Computed values

[r2SCAN+D3(BJ)] triclinic CsTaOI3Br (P1) (remark: without LO-TO splitting): maximum zone-center phonon frequency (no LO-TO splitting) = 604 cm⁻¹
[r²SCAN] BaCaBeSb2 (Cmc21) (remark: without LO-TO splitting): maximum zone-center phonon frequency (no LO-TO splitting) = 359 cm⁻¹
[PET-OMAD-S (machine-learned potential)] orthorhombic CaMgAgAuZn (C2221) (remark: without LO-TO splitting): maximum zone-center phonon frequency (no LO-TO splitting) = 253 cm⁻¹
[GGA-PBEsol] cubic Ti4N (Pm-3m) (remark: without LO-TO splitting): maximum zone-center phonon frequency (no LO-TO splitting) = 619 cm⁻¹
[PET-OMAD-S (machine-learned potential)] tetragonal CuIn3Sb2Te2 (P-4m2), -3% [100] uniaxial strain (remark: without LO-TO splitting): maximum zone-center phonon frequency (no LO-TO splitting) = 186 cm⁻¹
[GGA-PBEsol] defect chalcopyrite CdAl2Se4 (remark: without LO-TO splitting): maximum zone-center phonon frequency (no LO-TO splitting) = 371 cm⁻¹
[LDA] tetragonal Mg2ScAl (P4/mmm) (remark: without LO-TO splitting): maximum zone-center phonon frequency (no LO-TO splitting) = 304 cm⁻¹
[HSE] HgBi2F8 (C2/m) (remark: without LO-TO splitting): maximum zone-center phonon frequency (no LO-TO splitting) = 510 cm⁻¹
[r²SCAN] monoclinic Tl2SnZn2Te4 (C2/m), at the lattice parameters of Cs2SnZn2Te4 (remark: without LO-TO splitting): maximum zone-center phonon frequency (no LO-TO splitting) = 174 cm⁻¹
[GGA-PBEsol] orthorhombic ordered Sn0.1Ge0.3Si0.6 (Imm2), -1.5% (100) biaxial strain (remark: without LO-TO splitting): maximum zone-center phonon frequency (no LO-TO splitting) = 485 cm⁻¹
[r²SCAN] Pb2Sn2MgTe5 (R3m) (remark: without LO-TO splitting): maximum zone-center phonon frequency (no LO-TO splitting) = 199 cm⁻¹
[GGA-PBEsol] orthorhombic MnCo2Sn3 (Cmmm), +1% (100) biaxial strain (remark: without LO-TO splitting): maximum zone-center phonon frequency (no LO-TO splitting) = 265 cm⁻¹
[GGA-PBEsol] tetragonal ZrTi2AlIn2 (I4/mmm) (remark: without LO-TO splitting): maximum zone-center phonon frequency (no LO-TO splitting) = 318 cm⁻¹
[r2SCAN+D4] CsCl-type KH (Pm-3m), -2.4% biaxial strain in the (001) plane (remark: without LO-TO splitting): maximum zone-center phonon frequency (no LO-TO splitting) = 497 cm⁻¹
[PET-MAD-S 1.6 (machine-learned potential)] monoclinic ordered Rb0.25K0.5Na0.25Br (P2/m) (remark: without LO-TO splitting): maximum zone-center phonon frequency (no LO-TO splitting) = 153 cm⁻¹
[GGA-PBEsol] rhombohedral ordered In0.2Al0.8Sb0.6As0.4 (R3m) (remark: without LO-TO splitting): maximum zone-center phonon frequency (no LO-TO splitting) = 358 cm⁻¹
[LDA] ScSnTe (P4/nmm) (remark: without LO-TO splitting): maximum zone-center phonon frequency (no LO-TO splitting) = 203 cm⁻¹
[HSE] tetragonal WSi (P4/nmm) (remark: without LO-TO splitting): maximum zone-center phonon frequency (no LO-TO splitting) = 400 cm⁻¹
[GGA-PBEsol] orthorhombic FeB (Cmcm), -1.2% (001) biaxial strain (remark: without LO-TO splitting): maximum zone-center phonon frequency (no LO-TO splitting) = 723 cm⁻¹
[r²SCAN] cubic MgScCu4 (F-43m), -1% [111] uniaxial strain (remark: without LO-TO splitting): maximum zone-center phonon frequency (no LO-TO splitting) = 304 cm⁻¹
[PET-OMat-S (machine-learned potential)] hexagonal LiICl2 (P63/mmc) (remark: without LO-TO splitting): maximum zone-center phonon frequency (no LO-TO splitting) = 287 cm⁻¹
[GGA-PBEsol] rhombohedral ordered Sr0.5Ca0.5S (R-3m) (remark: without LO-TO splitting): maximum zone-center phonon frequency (no LO-TO splitting) = 254 cm⁻¹
[AM05] hexagonal AuSn (P6/mmm) (remark: without LO-TO splitting): maximum zone-center phonon frequency (no LO-TO splitting) = 147 cm⁻¹
[PET-MAD-S 1.6 (machine-learned potential)] rhombohedral Cs2K2BeBi2 (R-3m) (remark: without LO-TO splitting): maximum zone-center phonon frequency (no LO-TO splitting) = 672 cm⁻¹